Simulation summary

At the HSE06 level, Fe on Al's site in ScAl7N8 (Cm) (an ordered alloy, on the 2a site with 4 N neighbours at a mean 1.91 Å) (remark: less sure for a partly filled d or f shell; a charge may not be stable; the host's gap may be too narrow; this method missed its lab check) shows a (-1/-2) CTL below the CBM of 0.05 eV. At the HSE06 level, H_i in a-InGaSnZnO (In:Ga:Sn:Zn = 2:1:1:2) (independent structural model 1 with 145 atoms) (remark: a learned potential made the glass; not checked against measurements; the RPA puts such levels lower in energy) shows an energy below the CB edge at which the formation energies of the most stable +1 site and the most stable -1 site cross (hydride only for charge -1) of -1.21 eV and an E_CBM − ε(+1/-1), each charge state in its own ground-state site of -0.88 eV. At the HISS level, H interstitial in 3:1:2 (In:Al:Zn) amorphous In-Al-Zn oxide (independent structural model 4 with 154 atoms) (remark: a learned potential made the glass; not checked against measurements) shows an energy below the CB edge at which the formation energies of the most stable +1 site and the most stable -1 site cross (hydride only for charge -1) of -0.68 eV and an E_CBM − ε(+1/-1), each charge state in its own ground-state site of -0.21 eV. According to HSE06 (relaxed in HSE06), O-site N in amorphous In-Ga mixed oxide ([In]:[Ga] = 1:5) (at an O position whose bonds measured 1.86 and 1.89 Å to Ga and 2.08 Å to In before the defect was introduced) (remark: a learned potential made the glass; not checked against measurements, and a related check on crystals missed; the RPA puts such levels lower in energy; one site in one model; includes a lasting rearrangement of the glass) has a (+1/-1) CTL below the CBM of 1.63 eV. At the HSE06 level, free-standing hexagonal BN monolayer with one N atom replaced by Ag (remark: the conduction band edge is a weakly bound state; such values missed their lab check) shows a (+2/+1) CTL below the CBM of 6.32 eV and a (+1/0) CTL below the CBM of 4.30 eV. According to HISS, O-site F in amorphous In-Ga mixed oxide ([In]:[Ga] = 1:1) (at an O position whose bonds measured 1.88 and 1.90 Å to Ga and 2.18 Å to In before the defect was introduced) (remark: a learned potential made the glass; not checked against measurements; one site in one model; one of its charges may have a lower form; a lower form exists; may include the glass's own relaxation; it settled at another place or with other bonds) has a (+1/-1) CTL below the CBM of -0.79 eV. At the r2SCAN level, F on O's site in amorphous Ga-Zn oxide (Ga:Zn = 2:1) (at an O site originally bonded to Ga at 1.84 Å, Ga at 1.88 Å, Zn at 1.96 Å) (remark: a learned potential made the glass; not checked against measurements; one site in one model; one of its charges may have a lower form; includes a lasting rearrangement of the glass) shows a (+1/-1) CTL below the CBM of -0.67 eV. According to HSE06, H interstitial in 3:1:2 (In:W:Zn) amorphous In-W-Zn oxide (mean of the samples) (remark: a learned potential made the glass; not checked against measurements; the RPA puts such levels lower in energy; single trapped electrons weren't searched, and may be lower in hybrids) has an energy below the CB edge at which the formation energies of the most stable +1 site and the most stable -1 site cross (hydride only for charge -1) of -0.35 eV and an E_CBM − ε(+1/-1), each charge state in its own ground-state site of 0.10 eV. According to r2SCAN, H interstitial in 1:1:1 (In:Sn:Zn) amorphous In-Sn-Zn oxide (mean of the samples) (remark: a learned potential made the glass; not checked against measurements; the RPA puts such levels lower in energy; some of its traps are shallow in r2SCAN, and may ionise in a larger cell) has an E_CBM − ε(+1/-1), each charge state in its own ground-state site of -0.91 eV. According to HSE06 (relaxed in HSE06), O interstitial in an amorphous In-Ga mixed oxide (In:Ga = 3:1 by moles of metal) (site whose q = 0 relaxed structure is a peroxide, cation distances 2.11 Å (In) and 2.13 Å (In) for one O, 2.12 Å (In) and 2.14 Å (Ga) for the other) (remark: a learned potential made the glass; not checked against measurements, and a related check on crystals missed; the RPA puts such levels lower in energy; one site in one model; includes a lasting rearrangement of the glass) has a (0/-2) CTL below the CBM of 0.83 eV. At the HSE06 level, interstitial H in amorphous In2O3 (in cells of 150 atoms) (mean over samples) (remark: a learned potential made the glass; not checked against measurements; the RPA puts such levels lower in energy) shows an energy below the CB edge at which the formation energies of the most stable +1 site and the most stable -1 site cross (hydride only for charge -1) of -1.52 eV. According to HISS, H interstitial in an amorphous In-Hf mixed oxide (In:Hf = 5:1 by moles of metal) (mean of the samples) (remark: a learned potential made the glass; not checked against measurements) has an energy below the CB edge at which the formation energies of the most stable +1 site and the most stable -1 site cross (hydride only for charge -1) of -0.62 eV. At the HISS level, O interstitial in an amorphous In-Zn mixed oxide (In:Zn = 1:2 by moles of metal) (at a site where it rests at charge 0 as a peroxide ion, with O bonded to Zn at 1.97 Å, Zn at 2.08 Å, and O bonded to In at 2.13 Å, In at 2.23 Å, Zn at 2.42 Å) (remark: a learned potential made the glass; not checked against measurements, and a related check on crystals missed; one site in one model; includes a lasting rearrangement of the glass) shows a (0/-2) CTL below the CBM of 0.96 eV and a (0/-2) CTL above the VBM of 1.98 eV.